Computed values

DFT-r2SCAN gives substitutionally Ce-doped MgZnO2 (Pmc21), Ce_Zn on 3.12% of the Zn sites, 6.6×10²⁰ cm⁻³ (ordered alloy, periodically repeated neutral dopants, lattice constants fixed at the undoped r2SCAN values, no SOC) (remark: not checked against measurements; its carriers are neither clearly free nor bound) a mean energy of the lowest majority-spin Ce f level in the conduction band (above the valence band edge) of 3.15 eV, a bottom of the lowest majority-spin Ce f level in the conduction band (above the valence band edge) of 3.10 eV, a top of the lowest majority-spin Ce f level in the conduction band (above the valence band edge) of 3.19 eV, a filling of the lowest majority-spin Ce f level in the conduction band of 100 % and a share on Ce of the lowest majority-spin Ce f level in the conduction band of 85 %.
TASK on r2SCAN geometries gives MgZnO2:Ce (space group Pmc2₁) with Ce substituting 6.25% of Zn, [Ce_Zn] = 1.3×10²¹ cm⁻³ (ordered alloy, periodically repeated neutral dopants, lattice constants fixed at the undoped r2SCAN values, no SOC) (remark: not checked against measurements) a mean energy of the lowest majority-spin Ce f level in the conduction band (above the valence band edge) of 4.12 eV, a bottom of the lowest majority-spin Ce f level in the conduction band (above the valence band edge) of 4.11 eV, a top of the lowest majority-spin Ce f level in the conduction band (above the valence band edge) of 4.13 eV, a filling of the lowest majority-spin Ce f level in the conduction band of 100 % and a share on Ce of the lowest majority-spin Ce f level in the conduction band of 99 %.